DFT results

* Th2SeS3 (P21/m): rev-vdW-DF2 (remark: the crystal is unstable) energy required to release solid S 2.12 eV per atom
* 1T-HfS2 (P-3m1): r²SCAN+rVV10 energy required to release solid S 1.91 eV per atom, relative mass loss Δm/m0 for the first S removal step 6.6 %